Calculated properties

Formula	Symmetry	System	Functional	H–O bond length at the defect [Å]	H···O distance from the defect H atom to the nearest acceptor it points toward [Å]
monoclinic HfO2	P21/c	vacancy of Hf next to interstitial H, charge -3, C1 symmetry	PBEsol at r2SCAN's lattice	1.014	1.703